First-principles data

Within HSE06, KYTe4 (P4/nbm) is found to have a mass density of 5.143 g/cm^3, an average nearest-neighbor distance of 3.001 Å, a lattice parameter a of 6.835 Å, a lattice parameter c of 8.824 Å and an average distance between Y and its 8 nearest neighbours of 3.197 Å.
YZrHCl (R3m) was studied in optB88-vdW, where its theoretical energy gap equals 0.00 eV.